Formula, Symmetry, System, Theory, Remark, Result
L12 PtCu3, -, "substitutional Cr impurity at the Pt site (Cr_Pt), 1/8 substitution", AM05, -, spin polarisation near the Fermi level 8.35 %; net spin moment of the cell 4.379 μB; largest spin moment on one atom 3.457 μB
(11-20)-oriented Nb4AlC2As surface, P-6m2, slab thickness = 4.8 Å, HSE06, -, density of states within about 0.2 eV of the Fermi level 0.431 states/eV per atom
Zn2Hg2STe3, Cm, -, PBEsol, -, volume 28.8 Å³ per atom
Ni8N, Fm-3m, -, r2SCAN+rVV10, -, density of states within about 0.2 eV of the Fermi level 1.146 states/eV per atom; spin polarisation near the Fermi level -49.84 %; largest spin moment on one atom 0.826 μB
In3Al2NP4, Cm, -, r2SCAN+rVV10, -, mean electron effective mass 0.13 electron masses
Ra2GeO4, I4/mmm, -, PBEsol, -, bulk modulus 89 GPa
IrPtGe2, P21/m, -, r2SCAN+SOC, doubtful: it includes the strain energy of another functional's geometry, formation energy -0.42 eV per atom
YSc2InN4, P2/m, "neutral N monovacancy (V_N) (next to 2 In, 3 Sc and 1 Y), relative to the pure elements, supercell of 32 atoms", rev-vdW-DF2, doubtful: it includes the strain energy of another functional's geometry, formation energy 2.57 eV
Sc5Si2Te2, -, "film with its surfaces parallel to the (001) planes, ~11 Å thick, indexed on the ordered crystal's axes, outermost Sc replaced by Y", PBEsol, -, work function 2.69 eV
Y7Rh3, P6_3mc, "substitutional Zr impurity at the Y site (Zr_Y) (site 1 of 3), 1/28 substitution", PBEsol, -, substitution energy 0.29 eV
Y2PtTe, R-3m, -, rMS-RPBEl, -, density of states within about 0.2 eV of the Fermi level 0.568 states/eV per atom; mean Fermi velocity 3.535 10⁵ m/s
chalcopyrite ZnSnAs2, I-42d, "substitutional Na impurity at the Zn site (Na_Zn), 1/8 substitution", HISS, doubtful, net spin moment of the cell 1 μB